[LAK on r²SCAN geometries] InGaZnO4 quenched into the amorphous state at 3 K ps⁻¹, O atom (bonded to 1 In and 2 Ga; 2.77 Å from the defect) at interstitial H (charge -1; as a hydroxyl; nearest metals Ga at 2.4 Å, In at 2.7 Å, Ga at 2.7 Å, In at 2.9 Å and Ga at 3.2 Å) (remark: such values missed their lab check; a learned potential made the glass; it may ionize in a larger cell; metals trap two of the electrons, and in HSE06 such forms are almost never as stable as charge +1): electric quadrupole coupling constant C_Q of the O-17 nucleus = 5.66 MHz
[r2SCAN] amorphous multicomponent oxide with In, Ga and Zn cations in a mole ratio of 2:1:2, O atom (bonded to 1 In, 1 Ga and 1 Zn at 1.86 to 2.11 Å), defect-free, quenched sample 4 (remark: such values missed their lab check; a learned potential made the glass): electric quadrupole coupling constant C_Q of the O-17 nucleus = 4.81 MHz, electric field gradient asymmetry parameter = 0.71
[LAK on r²SCAN geometries] amorphous In-Ga-Zn oxide (In:Ga:Zn = 1:2:1), O atom (bonded to 2 Ga and 1 Zn; 3.36 Å from the defect) at an O vacancy holding one H (charge +1; as H on metal; the missing O was bonded to 1 Ga and 3 Zn; nearest metals Zn at 1.7 Å, Zn at 1.9 Å, Zn at 2.1 Å, Ga at 2.7 Å and In at 3.5 Å) (remark: such values missed their lab check; a learned potential made the glass): electric quadrupole coupling constant C_Q of the O-17 nucleus = 4.88 MHz
[LAK on r²SCAN geometries] amorphous multicomponent oxide with In, Ga and Zn cations in a mole ratio of 1:3:2, O atom (bonded to 2 In and 1 Ga; 2.86 Å from the defect) at interstitial H (charge +1; as a hydroxyl; nearest metals Ga at 2.5 Å, Zn at 2.7 Å, In at 2.8 Å, Ga at 3.4 Å and Ga at 3.4 Å) (remark: such values missed their lab check; a learned potential made the glass): electric quadrupole coupling constant C_Q of the O-17 nucleus = 5.24 MHz
[r2SCAN] amorphous multicomponent oxide with In, Ga and Zn cations in a mole ratio of 3:1:1, O atom (neighbours In at 2.08 Å (which has 5 O), In at 2.20 Å (5 O), In at 2.26 Å (6 O), Zn at 2.43 Å (5 O); 2.67 Å from the defect) at interstitial H (charge -1; as H on metal; nearest metals In at 1.8 Å, Zn at 1.9 Å, Ga at 2.7 Å, In at 2.9 Å and In at 3.3 Å) (remark: such values missed their lab check; a learned potential made the glass; usually not the lowest form at this charge): electric quadrupole coupling constant C_Q of the O-17 nucleus = -3.72 MHz, electric field gradient asymmetry parameter = 0.76
[r2SCAN] amorphous multicomponent oxide with In, Ga and Zn cations in a mole ratio of 4:1:1, O atom (neighbours Zn at 1.99 Å (which has 3 O), In at 2.15 Å (6 O), In at 2.17 Å (6 O); 2.88 Å from the defect) at interstitial H (charge -1; as H on metal; nearest metals Zn at 1.6 Å, In at 1.8 Å, In at 3.0 Å, Ga at 3.2 Å and In at 3.2 Å) (remark: such values missed their lab check; a learned potential made the glass; usually not the lowest form at this charge): electric quadrupole coupling constant C_Q of the O-17 nucleus = 2.57 MHz, electric field gradient asymmetry parameter = 0.63
[LAK on r²SCAN geometries] amorphous multicomponent oxide with In, Ga and Zn cations in a mole ratio of 4:2:3, O atom (bonded to 2 In, 1 Ga and 1 Zn at 1.87 to 2.30 Å), defect-free, quenched sample 6 (remark: such values missed their lab check; a learned potential made the glass): electric quadrupole coupling constant C_Q of the O-17 nucleus = -1.96 MHz
[LAK on r²SCAN geometries] amorphous multicomponent oxide with In, Ga and Zn cations in a mole ratio of 2:1:1, O atom (bonded to 2 In and 1 Ga; 3.22 Å from the defect) at an O vacancy (charge +2; the missing O was bonded to 1 In and 2 Ga; nearest metals In at 2.0 Å, Ga at 2.6 Å, Ga at 2.7 Å, Zn at 3.1 Å and Zn at 3.3 Å) (remark: such values missed their lab check; a learned potential made the glass): electric quadrupole coupling constant C_Q of the O-17 nucleus = 5.69 MHz
[r2SCAN] am-In2O3, O atom (bonded to 3 In at 2.14 to 2.18 Å), defect-free, quenched sample 1 (remark: such values missed their lab check; a learned potential made the glass): electric quadrupole coupling constant C_Q of the O-17 nucleus = 4.64 MHz, electric field gradient asymmetry parameter = 0.18
[HSE06 on r²SCAN geometries] amorphous InGaO_x (In/Ga = 1/1), O atom (bonded to 2 In and 2 Ga at 2.00 to 2.21 Å), defect-free, quenched sample 2 (remark: such values missed their lab check; a learned potential made the glass; the sign means little, as η is near 1): electric quadrupole coupling constant C_Q of the O-17 nucleus = 2.52 MHz
[r2SCAN] amorphous multicomponent oxide with In, Ga and Zn cations in a mole ratio of 3:1:2, O atom (bonded to 2 In and 1 Ga; 2.68 Å from the defect) at interstitial H (charge -1; as a hydroxyl; nearest metals Zn at 2.5 Å, Ga at 2.9 Å, In at 2.9 Å, Ga at 2.9 Å and In at 3.0 Å) (remark: such values missed their lab check; a learned potential made the glass; it may ionize in a larger cell; metals trap two of the electrons, and in HSE06 such forms are almost never as stable as charge +1): electric quadrupole coupling constant C_Q of the O-17 nucleus = 4.47 MHz, electric field gradient asymmetry parameter = 0.41
[HSE06 on r²SCAN geometries] amorphous InGaO_x (In/Ga = 3/1), O atom (bonded to 4 In; 3.16 Å from the defect) at interstitial H (charge -1; as H on metal; nearest metals In at 1.8 Å, In at 1.9 Å, Ga at 2.8 Å, Ga at 3.2 Å and In at 3.5 Å) (remark: such values missed their lab check; a learned potential made the glass; usually not the lowest form at this charge): electric quadrupole coupling constant C_Q of the O-17 nucleus = 3.28 MHz
[HSE06 on r²SCAN geometries] amorphous In-Ga-Zn oxide (In:Ga:Zn = 5:1:3), O atom (bonded to 2 In, 1 Ga and 1 Zn; 2.94 Å from the defect) at an O vacancy (charge +2; the missing O was bonded to 1 Ga and 2 Zn; nearest metals Zn at 2.4 Å, Ga at 2.5 Å, Zn at 2.7 Å, Zn at 3.0 Å and Zn at 3.4 Å) (remark: such values missed their lab check; a learned potential made the glass; includes a lasting rearrangement of the glass; the sign means little, as η is near 1): electric quadrupole coupling constant C_Q of the O-17 nucleus = -2.58 MHz
[HSE06 on r²SCAN geometries] amorphous In-Ga oxide (In:Ga = 1:5), O atom (bonded to 3 Ga; 3.64 Å from the defect) at interstitial H (charge +1; as a hydroxyl; nearest metals Ga at 2.3 Å, Ga at 2.4 Å, Ga at 2.5 Å, In at 3.1 Å and In at 3.2 Å) (remark: such values missed their lab check; a learned potential made the glass): electric quadrupole coupling constant C_Q of the O-17 nucleus = 5.66 MHz
[r2SCAN] amorphous multicomponent oxide with In, Ga and Zn cations in a mole ratio of 2:2:1, O atom (bonded to 2 In, 1 Ga and 1 Zn; 2.80 Å from the defect) at interstitial H (charge -1; as a hydroxyl; nearest metals Zn at 2.5 Å, Ga at 2.5 Å, In at 2.8 Å, Zn at 2.8 Å and In at 3.0 Å) (remark: such values missed their lab check; a learned potential made the glass; metals trap two of the electrons, and in HSE06 such forms are almost never as stable as charge +1): electric quadrupole coupling constant C_Q of the O-17 nucleus = 2.80 MHz, electric field gradient asymmetry parameter = 0.69
[r²SCAN with semicore states] amorphous In-Ga-Zn oxide (In:Ga:Zn = 2:3:1), O atom (bonded to 1 In, 1 Ga and 2 Zn at 1.88 to 2.15 Å), defect-free, quenched sample 1 (remark: such values missed their lab check; a learned potential made the glass): electric quadrupole coupling constant C_Q of the O-17 nucleus = 3.11 MHz